ωB97M-V//r²SCAN+rVV10 predicts that bis(dimethylamino)dimethylsilane adsorbed on (3 NH2 + 1 NH3) per 4 top Al atoms on AlN(0001) (in-plane cell area 1.00 nm²) (remark: not checked against measurements; the polar slab has an unscreened field) has a molecular adsorption energy (negative if bound) of -0.68 eV.